DFT results

We ran DFT-r2SCAN on Cd1 Se2 Sn1 (space group P4/mmm, #123) and found that its D(E) averaged from about 0.4 eV below to about 0.4 eV above E_F is 0.155 states/eV per atom.